Calculated properties

crystal  symmetry  system  functional  remark  result
GaP  -  substitutional Hg on the Ga site, charge 0, spin 1/2, about Cs symmetry, nucleus: P with 3 Ga at 2.32 to 2.35 Å and 1 Hg at 2.48 Å, 4.05 Å from the atom with the most spin, mean of 2 alike  r²SCAN on HSE06 geometries  probably depends on the cell's size; sensitive to the k-mesh; the isotropic part lacks core polarization  A_iso(³¹P) 19.7 MHz; axial hyperfine parameter b of phosphorus-31 (with A∥ = a + 2b) 19.4 MHz
WSi2  I4/mmm  V_Si–C complex, 1 Si and 4 W around the carbon atom  RPBE on rescaled r²SCAN geometries  not checked against measurements  E_b of interstitial C to the vacancy (no ZPE, E_b > 0 for attraction) 2.53 eV; C–vacancy binding energy (relative to interstitial C, positive for attraction, with r2SCAN ZPE correction) 2.59 eV
gaseous SnMe2(OH)2  -  name: dihydroxodimethyltin  binary-encounter-Bethe (BEB) theory on Hartree-Fock orbitals with an ωB97M-V threshold  this method missed its lab check  σ_max (total electron-impact ionization) 12.6 Å²
amorphous multicomponent oxide with In, Ga and Zn cations in a mole ratio of 1:1:2  -  O atom (bonded to 4 Zn at 1.90 to 2.07 Å), pristine, quenched model 8  r²SCAN  such values missed their lab check; a learned potential made the glass  ¹⁷O quadrupolar coupling constant C_Q 2.39 MHz; η_Q 0.61
α-quartz SiO2  -  substitutional P on the Si site adjacent to substitutional C on the O site, total spin moment of 0 μB in the +3 charge state and 1 μB in the +2 charge state  r²SCAN  one charge is never the lowest (negative U); the pair isn't bound at some charges; an unsure charge correction; other motions may carry the capture; one vibration describes it poorly; such barriers missed their lab check, and real ones can be far lower  Marcus barrier for electron capture in charge state +3 1.78 eV
monoclinic ZrO2  P21/c  Al on Zr's site next to Ta on Zr's site, in its lowest form at each charge  HSE  not checked against measurements  formation energy relative to the unstrained crystal at -1.5% hydrostatic volume strain, defect charge 0 -168 meV; formation energy relative to the unstrained crystal at +1.5% hydrostatic volume strain, defect charge 0 169 meV; formation enthalpy change of the defect in charge state 0 with -2% equibiaxial strain in the (001) plane -563 meV; formation enthalpy change of the defect in charge state 0 with +2% equibiaxial strain in the (001) plane 441 meV; ΔE_f (q = 0) at -1% strain under uniaxial stress along [100] -58 meV; ΔE_f (q = 0) at +1% strain under uniaxial stress along [100] 64 meV
formation of Pt(C2H5)(CH3)2I(CO)2 from Pt(CH3)2(CO)2 and CH3CH2I by gas-phase oxidative addition  -  -  ωB97M-V//ωB97X-D3(BJ)  -  transmission coefficient κ (Eckart tunneling, highest TS, 100 °C) 1.1; transmission coefficient κ (Eckart tunneling, highest TS, 200 °C) 1.1; transmission coefficient κ (Eckart tunneling, highest TS, 300 °C) 1.1; transmission coefficient κ (Eckart tunneling, highest TS, 400 °C) 1
H transfer from adsorbed CH3OH to the Si/Ti-terminated C54-TiSi2(131) surface (unit cell with a < b < c) to give CH3O* and H*  -  -  optB88-vdW//rev-vdW-DF2  not checked against measurements  ΔE_rxn (species adsorbed separately) -0.79 eV